First-principles data

According to PBEsol on HSE06 geometries, Ti on Hf's site next to interstitial H in monoclinic HfO2 (space group P21/c) (charge 0, spin 1/2, about C1 symmetry, nucleus: Ti with 7 O at 2.08 to 2.20 Å and 1 H at 2.20 Å, part of the defect and with the most spin) has a N↑ − N↓ in the atom's Voronoi cell of 0.822 electrons.

According to PBEsol on HSE06 geometries, P on Si's site next to interstitial F in alpha-quartz SiO2 (space group P3221) (charge +1, spin 1/2, about C1 symmetry, nucleus: F with 1 Si at 1.64 Å, part of the defect, 3.49 Å from the atom with the most spin) (remark: HSE06, which gave the structure, may spread the hole too far) has a N↑ − N↓ in the atom's Voronoi cell of 0.022 electrons.

At the PBEsol on HSE06 geometries level, the Oᵢ–Pt_Si pair in Si (charge +1, spin 1/2, about Cs symmetry, nucleus: Si with 3 Si at 2.36 to 2.39 Å and 1 Pt at 2.37 Å, 2.37 Å from the atom with the most spin, mean of 2 alike) (remark: probably depends on the cell's size) shows a N↑ − N↓ in the atom's Voronoi cell of 0.057 electrons.

According to DD-PBE0 on HSE06 geometries, the V_Si–C_Si pair in zinc-blende GeSi (space group F4̄3m) (an ordered alloy, charge +1, spin 1/2, about Cs symmetry, nucleus: Si with 4 Ge at 2.39 to 2.44 Å, 5.63 Å from the atom with the most spin) (remark: sensitive to the k-mesh) has a N↑ − N↓ in the atom's Voronoi cell of 0.020 electrons.

According to hybrid DFT (HSE06), the N_O defect in rutile O₂Sn (space group P4₂/mnm) (charge 0, spin 1/2, about C2v symmetry, nucleus: Sn with 5 O at 2.03 to 2.07 Å and 1 N at 2.10 Å, 2.1 Å from the atom with the most spin) has a N↑ − N↓ in the atom's Voronoi cell of -0.004 electrons, a s-orbital spin population in the atom's PAW sphere of -0.007 electrons, a N_p↑ − N_p↓ in the atom's PAW sphere of -0.008 electrons, a d contribution to the site's PAW-sphere spin magnetisation of 0.002 electrons and a f-orbital spin population in the atom's PAW sphere of 0.003 electrons.

According to DD-PBE0 on HSE06 geometries, the V_Si defect in 3C-CSi (3C polytype, charge -1, spin 3/2, about Td symmetry, nucleus: Si with 4 C at 1.83 to 1.91 Å, 1.83 Å from the atom with the most spin, mean of 12 alike) has a N↑ − N↓ in the atom's Voronoi cell of 0.009 electrons.

According to PBEsol on HSE06 geometries, the Hᵢ defect in gallium phosphide (GaP) (charge 0, spin 1/2, about C3v symmetry, nucleus: Ga with 4 P at 2.37 to 2.63 Å, with the most spin) (remark: this charge is never the stable one) has a N↑ − N↓ in the atom's Voronoi cell of 0.232 electrons.

According to r2SCAN on HSE06 geometries, P on Si's site next to a vacancy of N in beta-Si3N4 (space group P63/m) (charge -3, spin 1/2, on the N site with 3 Si at a mean 1.74 Å, about Cs symmetry, nucleus: Si with 4 N at 1.63 to 1.78 Å, 4.07 Å from the atom with the most spin) (remark: its atoms moved far from the named sites) has a N↑ − N↓ in the atom's Voronoi cell of 0.013 electrons.

According to r2SCAN on HSE06 geometries, the Hᵢ–Hᵢ pair in baddeleyite (O₂Zr) (charge -1, spin 1/2, about C1 symmetry, nucleus: Zr with 7 O at 2.11 to 2.29 Å and 1 H at 2.40 Å, with the most spin) (remark: this charge is never the stable one) has a N↑ − N↓ in the atom's Voronoi cell of 0.347 electrons.

According to r2SCAN on HSE06 geometries, the Fᵢ–V_Ge pair in Ge (at the measured lattice, charge -2, spin 1/2, about C1 symmetry, nucleus: Ge with 4 Ge at 2.45 to 2.46 Å, 2.46 Å from the atom with the most spin) (remark: probably depends on the cell's size; sensitive to the k-mesh) has a N↑ − N↓ in the atom's Voronoi cell of 0.040 electrons.

According to PBEsol on HSE06 geometries, the La_Zr defect in hafnium zirconium oxide (HfZrO₄) (space group Pc) (polar orthorhombic phase, Hf and Zr in alternate (001) planes, charge 0, spin 1/2, about C1 symmetry, nucleus: La with 8 O at 2.30 to 2.94 Å, part of the defect, 2.32 Å from the atom with the most spin) (remark: a lower, rearranged state exists) has a N↑ − N↓ in the atom's Voronoi cell of 0.035 electrons.

At the hybrid DFT (HSE06) level, the Sn_Si defect in sinoite (N₂OSi₂) (charge -1, spin 1/2, about C1 symmetry, nucleus: Si with 1 O at 1.61 Å and 3 N at 1.66 to 1.75 Å, 3.07 Å from the atom with the most spin) (remark: this charge is never the stable one) shows a N↑ − N↓ in the atom's Voronoi cell of 0.009 electrons, a s-orbital spin population in the atom's PAW sphere of -0.001 electrons, a N_p↑ − N_p↓ in the atom's PAW sphere of 0.002 electrons and a d contribution to the site's PAW-sphere spin magnetisation of 0.003 electrons.

At the hybrid DFT (HSE06) level, the P_Si defect in zircon-type HfO₄Si (charge -2, spin 1/2, about C1 symmetry, nucleus: P with 3 O at 1.66 to 1.80 Å and 1 Si at 2.44 Å, part of the defect and with the most spin) (remark: this charge is never the stable one) shows a N↑ − N↓ in the atom's Voronoi cell of 0.512 electrons, a s-orbital spin population in the atom's PAW sphere of 0.088 electrons, a N_p↑ − N_p↓ in the atom's PAW sphere of 0.253 electrons and a d contribution to the site's PAW-sphere spin magnetisation of 0.027 electrons.

According to r2SCAN on HSE06 geometries, P on Al's site in wurtzite AlN (space group P63mc) (charge -3, spin 1/2, about C1 symmetry, nucleus: P with 1 N at 1.81 Å and 3 Al at 2.43 to 2.55 Å, part of the defect and with the most spin) (remark: this charge is never the stable one) has a N↑ − N↓ in the atom's Voronoi cell of 0.503 electrons.